Computed values

AlBAsSb [R3m], (11-20) surface, 5.8 Å film; r2SCAN+D3(BJ); work function: 5.13 eV
BiSb₃Se₃Te₃, neutral selenium-on-antimony antisite (Se_Sb) (next to 3 Se) in a sheet, 20 atoms per supercell; PBEsol (remark: doubtful); work function: 5.27 eV
Ni6MnSe8 [Fm-3m], neutral Se vacancy (6-fold site), 30-atom cell, from the pure elements; PBE; defect formation energy: 1.58 eV
WC-type NbN, (11-20) facet, film thickness 11.8 Å; r2SCAN (remark: doubtful: it includes the strain energy of another functional's geometry); surface energy: 3.16 J/m2